1. LaRh6Si3Sb [P-6m2], Pb_{Si} center, 1 in 9: r²SCAN+SOC (remark: doubtful: it includes the strain energy of another functional's geometry) substitution energy E_sub 1.96 eV
2. rutile tin dioxide, Be_{Sn} center, 1 in 16: PBEsol substitution energy E_sub 3.93 eV
3. MnPtCu2 [P4/mmm], Zn_{Pt} center, 1 in 8: SevenNet-l3i5 (machine-learned potential) substitution energy E_sub 0.45 eV
4. iridium pernitride [P2_1/c], Be_{N} center (site 1 of 2), 1 in 24: PBEsol substitution energy E_sub 1.78 eV